First-principles data

MS-PBEl gives a (100)-oriented tetragonal Ta6CrRu surface [No. 139] (11.2 Å film) an electron work function of 4.50 eV.
DFT-PBEsol gives a (001)-oriented orthorhombic Mg5ZnGa6 surface [No. 71] (12.7 Å film) (remark: doubtful) an electron work function of 3.85 eV.
DFT (r2SCAN) gives a (110)-oriented tetragonal PdCu4Zn5 surface [No. 123] (6.3 Å film) (remark: doubtful: the cells may differ in a second way, such as a distortion that only some of them made, so their differences needn't come from the stated change) an electron work function of 4.70 eV.
DFT-PBEsol gives the (010) surface of VNi2Ge [P21/m] (7.6 Å film) an electron work function of 4.64 eV.
r2SCAN+SOC gives the (110) surface of Co3Pt5 [P4/mmm] (3.8 Å film) an electron work function of 5.30 eV.
BEEF-vdW predicts that a slab cut parallel to the (010) plane of Sc3RhGaAl2Sn2 (about 12 Å thick ({10-10} on the underlying hexagonal axes), with Hf for the outermost Sc) has an electron work function of 4.04 eV.
DFT-PBEsol predicts that the (110) surface of FePt2Zn [P4/mmm] (5.9 Å film) has an electron work function of 5.04 eV.
DFT-PBEsol gives a (001)-oriented tetragonal CoNi4 surface [No. 87] (5.2 Å film) an electron work function of 5.00 eV.
DFT-PBEsol predicts that a (111)-oriented cubic Sc6Al2O surface [No. 225] (5.1 Å film) has an electron work function of 3.92 eV.
SCAN+rVV10 predicts that a (010)-oriented orthorhombic IrB surface [No. 62] (7.6 Å film) has an electron work function of 5.18 eV.
DFT-PBEsol gives a (001)-oriented orthorhombic BaAsF surface [No. 63] (8.7 Å film) an electron work function of 3.13 eV.
HISS gives the (110) surface of V3Ru [Fm-3m] (10.4 Å film) an electron work function of 4.87 eV.
DFT-PBEsol predicts that a (10-10)-oriented hexagonal Y3Rh2Au3 surface [No. 189] (18.5 Å film) has an electron work function of 3.47 eV.
DFT-PBEsol gives a (101)-oriented tetragonal Au2In surface [No. 140] (11.4 Å film) an electron work function of 4.63 eV.
hybrid DFT (HSE06) predicts that the (100) surface of ScNbSi [I4/mmm] (7.7 Å film) has an electron work function of 3.55 eV.
rVV10 predicts that a (001)-oriented orthorhombic UMoC2 surface [No. 62] (11.0 Å film) has an electron work function of 4.93 eV.